Compound; Symmetry; System; Functional; Calculated band gap [eV]; lab value
ordered Ba₀.₅Sr₀.₅In₂O₄; Pm; -; DSH; 4.79; -
BaSiF₆ (barium hexafluorosilicate); Fm3̄m; -; LDA; 6.72; -
Sc₄BiTe₃; Cmmm; -; HSE06; 0.00; -
SrScSn; P4/nmm; (100) surface, 7.2 Å film; HSE06; 0.00; -
PdNi₅; P6̄2m; (101̄0) surface plane, 3.8 Å slab; r²SCAN; 0.00; -
Ta₂Al; I4/mcm; (101) surface plane, 9.9 Å slab; HSE06; 0.00; bulk Ta2Al (P42/mnm): band gap = 0 eV (metallic, no gap)
NbPd6Sb; P4/mmm; -; PBEsol; 0.00; -
TaGe; P2₁3; (001) surface plane, 12.7 Å slab; HSE06; 0.00; -